Computed values

| crystal | symmetry | case | theory | binding energy from the Fermi level [eV] | binding energy shift [eV] | initial state part of the shift [eV] | screening part of the shift [eV] |
|---|---|---|---|---|---|---|---|
| γ-Cu₃Sn | - | Sn 3d core level, reference: white tin, in space group 141 | r²SCAN | 485.27 | 0.37 | 0.26 | 0.11 |
| 4H-barium ruthenium trioxide | #194 | Ba 3d core level, reference: barium, in space group 229 | r²SCAN | 779.46 | -1.04 | -2.44 | 1.40 |